First-principles data

* orthorhombic Sn3S2Te (Immm): r2SCAN volume 27.1 Å³ per atom